Compound, Space group, System, Functional, Remark, Result
monoclinic HfO2, P21/c, "La on Hf's site next to Si on Hf's site, charge 0, spin 1/2, about C1 symmetry, nucleus: Hf with 7 O at 2.01 to 2.33 Å, 2.11 Å from the atom with the most spin", r²SCAN on HSE06 geometries, "a lower, rearranged state exists; the isotropic part lacks core polarization", isotropic component of the ¹⁷⁷Hf hyperfine tensor -12.8 MHz; dipolar ¹⁷⁷Hf hyperfine coupling constant T (A∥ = a_iso + 2T) 0.49 MHz
a single Mn adatom at an A step (with a square microfacet) of Hf(0001), -, -, transition-state theory on RPBE with PBEsol's prefactor, "the same calculation in r2SCAN+rVV10 missed its lab check on barriers; the program warned about an electronic state; functionals disagree on its spin; the slab's magnetism may be an artefact; the prefactor is assumed, and may be tenfold off", hopping rate per path for step descent at 25 °C 0.0011 s⁻¹; hopping rate per path for step descent at 100 °C 1.2 s⁻¹; hopping rate per path for step descent at 250 °C 3600 s⁻¹; hopping rate per path for step descent at 400 °C 310000 s⁻¹
Ti, P63/mmc, "free-standing 0.93 nm thick (0001) film, 4 atomic layers, 300 K, current along [1-100]", RPBE on rescaled r²SCAN geometries, not checked against measurements; the relaxation wasn't fully converged; functionals differ widely on its moments, width-normalized ballistic conductance at ΔEF = -0.2 eV 6.44 G₀/nm; width-normalized ballistic conductance at ΔEF = -0.1 eV 6.73 G₀/nm; width-normalized ballistic conductance at ΔEF = +0.1 eV 11.4 G₀/nm; width-normalized ballistic conductance at ΔEF = +0.2 eV 11.8 G₀/nm
aqueous species V(C3H2O4)(H2O)4⁺, -, "octahedral, triplet, ligand bound by 2 carboxyl O; ligand, in any protonation state: malonate", B3LYP-D4/C-PCM with no outer waters, -, shortest V–ligand bond distance among the carboxyl O donors 1.922 Å; max r(V–O) for bound carboxyl O 1.935 Å; min. V–water bond length 2.065 Å; largest V–Ow bond distance 2.077 Å
YAG (Y3Al5O12), Ia-3d, "Pb on Al's site, on the 16a site with 6 O neighbours at a mean 1.92 Å", DD-RSH-CAM, this method missed its lab check, upper limit of the stable charge-state range 1 e; lower end of the stable charge-state range -1 e
amorphous In-Ga oxide (In:Ga = 1:1), -, "O atom (bonded to 3 In and 1 Ga; 3.95 Å from the defect) at an O vacancy holding one H (charge +1; as H on metal; the missing O was bonded to 2 In and 2 Ga; nearest metals Ga at 2.1 Å, In at 2.2 Å, Ga at 2.4 Å, In at 2.9 Å and In at 3.4 Å)", LAK on r²SCAN geometries, such values missed their lab check; a learned potential made the glass; the structure isn't a minimum in HSE06, ¹⁷O quadrupolar coupling constant C_Q -2.18 MHz
V_S near the a-Al2O3/1L-MoS2 interface, -, "monolayer MoS2 side of interface 1, 1.5 Å in, site with 3 Mo neighbours", HISS, one site in one model; shallow levels aren't counted; a broken-symmetry spin state, most stable charge state for EF at the valence band maximum of monolayer MoS2 1 e; equilibrium charge state (EF at the 1L-MoS2 CBM) -2 e
interstitial O near the interface of amorphous ZrO2 on amorphous Al2O3, -, "5.3 Å into the amorphous ZrO2 from interface 1, bonded to 1 O + 2 Zr at charge +2, bonded to 3 Zr at charge -2", HISS, one site in one model; not converged with the cell's size; its depth differs with its charge; the same calculation in HSE06 missed its lab check, "spacing of the (q/q−1) and (q+1/q) charge transition levels, U_eff = ε(q/q−1) − ε(q+1/q), at q = 0 1.14 eV; spacing of the (q/q−1) and (q+1/q) charge transition levels, U_eff = ε(q/q−1) − ε(q+1/q), at q = -1 -1.88 eV"
Co(CO)3(NO)* ⟶ Co(CO)2(NO)* + CO* on Al/Co-terminated CoAl(110) with a C2H5 areal density of 3.3 per nm², -, surface cell area 0.91 nm², harmonic transition-state theory on RPBE//rev-vdW-DF2, "the saddle has no imaginary mode on a rigid slab; may be too fast, as any rise to the separated fragments isn't counted; further bonds break past the saddle", "log10 of the rate constant of the forward reaction in s⁻¹ at 200 °C 9.7; log10 of the rate constant of the forward reaction in s⁻¹ at 300 °C 10.2; log10 of the rate constant of the forward reaction in s⁻¹ at 400 °C 10.5; log10 of the reactive sticking coefficient at 300 °C, neglecting site blocking by the layer -0.7"
dissociation of Ni(CH3N(CH2)CH2CH2N(CH3)CH3)* into Ni* and CH3N(CH2)CH2CH2N(CH3)CH3* on Al-terminated NiAl(100), -, -, RPBE//rev-vdW-DF2, "the barrier may be far too high, as the top wasn't joined to the reactant; no saddle, as the path falls straight to the products", proposed-path barrier height above the adsorbed initial state 0.65 eV
"SiHCl3(ads) → SiCl3(ads) + H(ads) on TiSi2(111) (C54 phase, Si termination, Cl precoverage 10.3 nm⁻²)", -, surface cell area 1.36 nm², r²SCAN+rVV10//rev-vdW-DF2, "the same calculation in rev-vdW-DF2 missed its lab check on clean surfaces' barriers; the layer has a lower arrangement that the search missed; the barrier may be too high, as the path starts above the reactants' lowest state; the surface itself rearranges; counts from the reactant's rearranged layer; the top may be too high, as its layer is in a higher form than the reactant's; may include a further rebuilding of the surface; a lower path, on which other bonds change too, may exist", energy of the activated complex relative to the reactant in the gas phase 1.54 eV
the reaction Hf(Cp)* + H* → Hf* + CpH* on Hf/N-terminated HfN(100), -, -, harmonic transition-state theory on optB88-vdW//rev-vdW-DF2, "the same calculation in rev-vdW-DF2 missed its lab check on barriers; a lower minimum lies just before the saddle; only an estimate, as no saddle converged", "log₁₀(k1/s⁻¹), forward step, per site with θ = 1 for each adsorbed reactant, T = 200 °C -10.6; log₁₀(k1/s⁻¹), forward step, per site with θ = 1 for each adsorbed reactant, T = 300 °C -6.5; log₁₀(k1/s⁻¹), forward step, per site with θ = 1 for each adsorbed reactant, T = 400 °C -3.7"
amorphous InGaO_x (In/Ga = 3/1), -, "Ga atom (bonded to 4 O at 1.81 to 1.86 Å) (the 3rd highest in coupling of 3 such), undefected host, quenched structure no. 7", LAK on r²SCAN geometries, such values missed their lab check; a learned potential made the glass, ⁷¹Ga QCC (C_Q) -11.8 MHz
hydrogen interstitial defect in amorphous In-Ga-Zn oxide of metal composition In:Ga:Zn = 5:1:3, -, "number of atoms: 168, sample index: 1, Fermi level: CBM, reference: ½H2", HSE06 hybrid DFT, "a learned potential made the glass; the activation energy is too high, to judge by measurements", "E_form,min + E_mig (long-range), charge +1 -0.15 eV"
ZnTe (F-43m) with Li on 1.56% of the Zn sites (2.8×10²⁰ cm⁻³), -, "periodic array of neutral dopants, at the undoped r2SCAN+rVV10 lattice, no spin-orbit coupling", r2SCAN meta-GGA, not checked against measurements, "L-valley offset from the conduction band edge in the undoped material 0.355 eV; change in L-valley energy upon doping, measured from the conduction band edge -0.006 eV"
the reaction CH3CH2I* → C2H5* + I* on Ru(0001) precovered with 1.9 (MeCp) per nm², -, 1.59 nm² cell, rev-vdW-DF2, not checked against measurements, "energy change of the surface reaction, each species adsorbed on its own -1.64 eV"
Si3H8* + F* → SiH3SiH2SiH2* + HF* step on Si-terminated TaSi2(10-12) bearing a F precoverage of 15.7 atoms per nm², -, surface cell area 1.53 nm², optB88-vdW//rev-vdW-DF2, "the same calculation in rev-vdW-DF2 missed its lab check on clean surfaces' barriers; the layer has a lower arrangement that the search missed; the barrier may be far too high, as the path may not begin at the reactant's lowest pose; the surface itself rearranges; the layer rearranges into a higher form than its reference, and a lower one may exist; the search may have missed a lower arrangement of the layer; may include a further rebuilding of the surface; the clean surface was searched harder than the layer; it binds differently on the clean surface; the clean surface's value is doubtful", "change in apparent activation energy relative to the clean surface, both measured from the gas phase 1.31 eV"
"one Cr adatom on O/TiN(111) (θ_O = 1 ML, O on the sites of the next N layer)", -, -, transition-state theory on rev-vdW-DF2 with r²SCAN+rVV10's prefactor, the same calculation in r2SCAN+rVV10 missed its lab check on barriers; an idealized termination, jump rate per path along the easiest diffusion direction at 25 °C 8.9e+07 s⁻¹; jump rate per path along the easiest diffusion direction at 100 °C 6.8e+08 s⁻¹; jump rate per path along the easiest diffusion direction at 250 °C 6.8e+09 s⁻¹; jump rate per path along the easiest diffusion direction at 400 °C 2.4e+10 s⁻¹
single H substituting for one O in amorphous In–Ge oxide of composition In:Ge = 5:1, -, -, HSE06 hybrid DFT, "a learned potential made the glass; not checked against measurements; leaves out levels buried in the valence band; some of its traps are shallow in r2SCAN, and may ionise in a larger cell", "std. dev. over sites of the occupied defect KS level, charge -1 0.38 eV"
F⁻-mediated oxidation of the Si-Si linkage of cluster SiH2(OH)-SiH3 (silicon model) by H2O2 in H2O, -, "stepwise oxidation mechanism, with 3 additional explicit waters, etchant as a preformed complex at 1 M", r²SCAN-D4/SMD//B3LYP-D4, this method missed its lab check, activation free energy at 25 °C (largest rise from the reactants or any earlier minimum) 51.6 kJ/mol; per-bond log10 TST rate (rate in s⁻¹) for 1 M preassociated etchant at T = 25 °C 3.8
gaseous N(OH), -, name: hydroxonitrogen, binary-encounter-Bethe (BEB) theory on G0W0 levels//ωB97X-D3(BJ), not checked against measurements, electron kinetic energy at the ionisation cross-section peak (E_peak) 94 eV
4H-silicon carbide, P6_3mc, "H_i–O_C center, cubic-like C lattice site (k), N↑ − N↓ = 1 at charge 0 and 0 at charge -1 (moments in μB), local-minimum but not lowest-energy structure at charge 0", HSE06 hybrid DFT, such values missed their lab check, "Franck–Condon shift dFC in charge state 0, from the geometry of charge state -1 1.46 eV"
"initially bare Au(100), after adsorbing 3.0 H per nm²", -, 1.34 nm² cell, r²SCAN+rVV10, -, Bader charge state (average net charge) of newly added H attached to 2 Au -0.07 e; mean H-Au bond length for added H bonded to 2 Au 1.762 Å
germanium-I, -, "Li_i–In_Ge center, at the measured lattice, charge 0, C3v symmetry, local vibrational mode: the 2nd highest of 2, 2-fold degenerate", RPBE, -, "harmonic mode frequency ω (64-site supercell, Brillouin zone sampled at one point) 348 cm^-1"